DFT results

[PBEsol] GaHf2Mn3 (R-3m), point defect Sc_Hf, 1/8 substitution: substitutional energy = 0.22 eV
[PBEsol] Y2GeMoO8 (I-4), In substituting for Ge, 1 in 4: substitutional energy = 3.31 eV
[BLYP] IrGe2 (Fm-3m), Si substituting for Ge, 1 in 16 (remark: doubtful: it includes the strain energy of another functional's geometry): substitutional energy = -0.39 eV
[AM05] wolframite-type MoNiO4 (P2/c), point defect Rh_Ni, 1/4 substitution (remark: not the ground state; doubtful: it includes the strain energy of another functional's geometry): substitutional energy = 0.10 eV